r2SCAN+rVV10 predicts that a top Al atom (originally bonded to 5 F) carrying 3 hfac (the surface has 3 F fewer) on α-AlF$_{3}$(11$\bar{2}$0) (1.39 nm² surface cell) (remark: a state may be metastable) has a Bader atomic charge of Al of 2.65 e, a total Bader charge of the ligands of -2.63 e, an outward shift of the Al atom of 0.35 angstrom, a minimum bond length of the Al atom to the surface of 1.81 angstrom and a N$_{b}$(Al–surface), remaining of 3. r2SCAN+rVV10 predicts that a top Al atom (originally bonded to 3 O and 3 F) carrying 3 hfac (the surface has 3 F fewer) on fluorinated α-Al2O3(0001), with 15.3 F per nm² (1.37 nm² cell) has a Bader atomic charge of Al of 2.62 e, a total Bader charge of the ligands of -2.63 e, an outward shift of the Al atom of 5.29 angstrom and a N$_{b}$(Al–surface), remaining of 0.0.